Calculated properties

According to rev-vdW-DF2, SiCl₂ on Si-terminated tetragonal MoSi₂(112) with 7.3 preadsorbed N atoms per nm² (1.24 nm² cell) (remark: this method missed its lab check on clean surfaces; the surface itself rearranges; the layer has a lower arrangement that the search missed; may include a further rebuilding of the surface) has a binding energy to the surface (negative if bound) of -1.82 eV and a change in E_ads with respect to the pristine surface (positive = less strongly bound) of 0.32 eV.
According to PBEsol ΔSCF on r2SCAN+rVV10 geometries, an Al atom (in C2H6Al; bonded to 2 C, and to 2 O of the surface) of reacted AlMe2Cl (split into C2H6Al (on O) and Cl (on Zn)) on hydroxylated wurtzite ZnO(0001), with 5.6 bridging OH per nm² (coverage 0.92 per nm²) (remark: not checked against measurements; the slab has an unscreened polarization field; other products may be lower) has an Al 2p3/2 CLS (reference: Al bonded to 2 C and Cl in AlMe2Cl gas) of -4.50 eV.
According to DFT (r2SCAN), a Zn atom (bonded to 5 O; 2.51 Å from the defect) at interstitial H (charge -1; as a hydroxyl; nearest metals Zn at 2.5 Å, In at 2.6 Å, In at 2.6 Å, Zn at 2.9 Å and Ga at 3.0 Å) in a-InGaZnO (In:Ga:Zn = 2:2:1) (remark: such values missed their lab check; a learned potential made the glass; metals trap two of the electrons, and in HSE06 such forms are almost never as stable as charge +1; includes a lasting rearrangement of the glass) has a ⁶⁷Zn C_Q of 12.3 MHz and an EFG asymmetry parameter η of 0.40.
According to DFT (r2SCAN), a Si vacancy in palladium silicide (P6̄2m) (the 1b Si site) (remark: the crystal distorts easily, so it may depend on the cell) has a point-defect relaxation volume from a 180-site supercell calculation of -8.2 Å3 and a minimum distance between the vacant lattice site and Pd of 2.35 angstrom.
According to binary-encounter-Bethe (BEB) theory on Hartree-Fock orbitals with an ωB97M-V threshold, gaseous GaMe(NHMe) (name: methyl(methylamido)gallium) (remark: not checked against measurements) has a total electron-impact ionization cross section Q_ion(8 eV) of 0.105 Å², a total electron-impact ionization cross section Q_ion(10 eV) of 0.473 Å², a total electron-impact ionization cross section Q_ion(12 eV) of 1.07 Å², a total electron-impact ionization cross section Q_ion(15 eV) of 2.09 Å², a total electron-impact ionization cross section Q_ion(20 eV) of 4.56 Å² and a total electron-impact ionization cross section Q_ion(30 eV) of 7.97 Å².
At the optB88-vdW//rev-vdW-DF2 level, Al/Rh-terminated RhAl(110) with adsorbed AlCl₂I (remark: the same calculation in rev-vdW-DF2 missed its lab check; a pose with a barely broken bond is lower; some starts fell apart, so it may be short-lived) shows a binding energy to the surface (negative if bound) of -2.37 eV and a formation energy relative to Al(s), HCl(g), HI(g) and H₂(g) of -5.53 eV.
According to scalar-relativistic LDA, the tellurium–rhenium neutral-atom pair in isolation (lowest electronic state found, spin-unrestricted) (remark: unlike r2SCAN's) has a net unpaired electron count at an internuclear distance of 0.5 Å of 3, a net unpaired electron count at an internuclear distance of 2 Å of 3 and a net unpaired electron count at an internuclear distance of 2.2 Å of 3.
At the r2SCAN + T-matrix and Boltzmann transport level, interstitial Ni in wurtzite AlN (P63mc) (neutral, 1e20 defects/cm³, 300 K, relaxation-time approximation) (remark: this method missed its lab check) shows a frequency below which phonons carry 50% of the heat of 3.4 THz and a phonon mean free path at 50% cumulative thermal conductivity of 240 nm.